At the GW (G₀W₀@PBE) level, Mg2ZnO3 (space group P-3m1, #164) ((0001) biaxial strain, ε = -0.8%) shows a calculated energy band gap of 5.14 eV.

According to PBE+D3(BJ), Mo3WS8 (space group Imm2) (+1.5% uniaxial strain along [100]) has a calculated energy band gap of 0.78 eV.